Computed values

Bi₂PbCs₂ (space group Ibam) was studied in r2SCAN+rVV10, where its net magnetic moment μ equals 0.00 μB per atom.
MnCo₁₆Ca₃O₃₂ (space group P1) was studied in r2SCAN+U (remark: the magnetic order is undecided), where its net magnetic moment μ equals 0.13 μB per atom.